{"formula": "Pd2Au", "sg": "I4/mmm", "case": "neutral B interstitial, 27-atom cell, Pd-rich", "xc": "r²SCAN+SOC", "remark": "doubtful", "formation energy [eV]": -0.8}
{"formula": "FePd₂Cu", "sg": "No. 123", "case": "neutral oxygen interstitial defect, 32-atom cell, from the pure elements", "xc": "DFT (r2SCAN)", "formation energy [eV]": 0.3}